Calculated properties

According to PBE+D3(BJ), AsBrTa (P-3m1, No. 164) has an energy of formation of -0.4 eV per atom.

According to PET-MAD-S 1.6 (machine-learned potential), In2GaSb2As (Imm2) has an energy of formation of -0.3 eV per atom.

At the PBE+D3(BJ) level, BiSbTe2 (P3m1, No. 156) shows an energy of formation of -0.1 eV per atom.

At the PBEsol level, HfSi2Ti (Pmn21, No. 31) (remark: doubtful: it includes the strain energy of another functional's geometry) shows an energy of formation of -0.9 eV per atom.